1. ordered Cs0.5Rb0.5KSe in P4mm, #99: PBEsol orientationally averaged effective hole mass (harmonic average) 1.464 m_e, GH 6.56 GPa, Young's modulus (Voigt–Reuss–Hill average) 17.30 GPa, single-crystal elastic constant C11 26.84 GPa, single-crystal elastic constant C12 5.49 GPa
2. YScGe2O7 in C2, #5: r2SCAN50 computed minimum direct band gap 9.415 eV
3. LaHF2 in R3m, #160: rVV10 orientationally averaged effective hole mass (harmonic average) 2.904 m_e, GH 32.69 GPa, Young's modulus (Voigt–Reuss–Hill average) 83.04 GPa, single-crystal elastic constant C11 164.6 GPa, single-crystal elastic constant C12 61.96 GPa
4. H4CrO2Br2 in C2/m, #12: HLE16 magnetic moment 0.4 Bohr magnetons per atom
5. InBiS3 in C2/m, #12: rVV10 electron effective mass 0.38 m_e
6. ordered Cs0.5K0.5CdCl2Br in I4/mmm, #139: B3LYP bulk modulus B 28 GPa
7. Ti2V2CN3 in Imm2: r2SCAN volumetric mass density 5.695 g cm⁻³, average nearest-neighbor distance ⟨dNN⟩ 2.048 Å, lattice parameter a 4.165 Å, b-axis lattice constant 4.194 Å, c 8.401 Å, mean distance between the vanadium site and the 6 closest atoms 2.094 Å
8. dipotassium tellurate in I4/mmm, #139: HISS computed minimum direct band gap 4.802 eV
9. Co2SbAsO2 in P21, #4: PET-MAD-S 1.6 (machine-learned potential) lowest zone-center optical phonon frequency (negative if imaginary) 132.4 cm-1
10. Sr3Au2Mg2P4 in P-3m1: r2SCAN+SOC heat of formation -1.1 eV per atom
11. CaAl2C2 in P-3m1, #164: r2SCAN+SOC heat of formation -0.4 eV per atom
12. SeP2O6F2 in P-3, #147: r2SCAN+D3(BJ) lowest zone-center optical phonon frequency (negative if imaginary) -68.02 cm-1